Calculated properties

HgIn2O4 (100) surface [Fd-3m] by r²SCAN -> surface energy 0.9 J/m2
LiTaNb2 [Cmmm] by r²SCAN -> bulk modulus 88 GPa
MnCo [R-3m] by r²SCAN -> shear modulus 63 GPa, Young's modulus 163 GPa
Sb4SiTe7 [P-3m1] by r²SCAN+D4 -> formation energy -0.1 eV/atom
ScRu4Ga3 [Pmmm] by r²SCAN -> shear modulus 93 GPa, Young's modulus 242 GPa
LaNi4Rh [Cmmm] by r²SCAN -> mean ε2 of the transitions between bands from 800 to 2500 nm 43.1, mean absorption of a small sphere in water from 700 to 1350 nm 4.0 μm² per μm³, mean absorption of a small sphere in water from 400 to 700 nm 14.2 μm² per μm³
NaAgO [I4/mmm] by r²SCAN+rVV10 -> formation energy -0.9 eV/atom
Y2CdPb3 (010) surface [Cmmm] by r²SCAN -> surface energy 0.6 J/m2
In2TeS4 [I4/m] by r²SCAN -> volume 27 Å³/atom
YS2 (yttrium disulfide) [P21/c], temperature: 300 by HSE -> lattice thermal conductivity in its best direction at 300 K by the Boltzmann equation in HSE06 3.04 W/(m K), mean lattice thermal conductivity with one isotope of each element at 300 K by the Boltzmann equation in HSE06 2.87 W/(m K), share of the heat-carrying phonons' scattering that is by four-phonon collisions at 300 K by the Boltzmann equation in HSE06 6.5 %, free path beyond which half of the heat is carried at 300 K by the Boltzmann equation in HSE06 12.5 nm, lattice thermal conductivity along a at 300 K by the Boltzmann equation in HSE06 2.71 W/(m K), lattice thermal conductivity along b at 300 K by the Boltzmann equation in HSE06 3.04 W/(m K)
AgBiO2 [P21/m] by DD-RSH-CAM with spin-orbit coupling -> theoretical band gap 2.8 eV
Cs2AgCd [R3m] by r²SCAN -> density 3.62 g/cm³, energy above competing phases 27 meV/atom, cohesive energy 1.34 eV/atom, states at Fermi level 0.69 per eV per atom